Calculated properties

DFT (r2SCAN) run on VFePt2 (Pmmn), (100) surface, 8.6 Å film (remark: doubtful) finished: γ_surf = 1.97 J/m2
SevenNet-l3i5 (machine-learned potential) run on (11-20)-oriented Ti3MgO6 surface (R-3, no. 148), 7.7-Å-thick slab finished: γ_surf = 1.12 J/m2
DFT (r2SCAN) run on (001)-oriented Zn2Ag2Au3 surface (C2/m, no. 12), 6.3-Å-thick slab finished: γ_surf = 1.21 J/m2
DFT (LDA) run on (10-10)-oriented Co5Mo surface (P-62m, no. 189), 7.5-Å-thick slab (remark: doubtful: it includes the strain energy of another functional's geometry) finished: γ_surf = 3.70 J/m2
DFT (r2SCAN) run on (001)-oriented NbTiSb surface (P4/nmm, no. 129), 17.6-Å-thick slab finished: γ_surf = 2.81 J/m2
vdW-DF run on (001)-oriented In6TiSc5 surface (Immm, no. 71), 6.6-Å-thick slab (remark: doubtful: it includes the strain energy of another functional's geometry) finished: γ_surf = 0.91 J/m2
MS-PBEl run on (001)-oriented Sr2P surface (Fd-3m, no. 227), 12.5-Å-thick slab (remark: doubtful: it includes the strain energy of another functional's geometry) finished: γ_surf = 0.39 J/m2
PET-OMAD-S (machine-learned potential) run on CdZn2STe2 (I-4m2), (100) surface, 4.2 Å film finished: γ_surf = 0.25 J/m2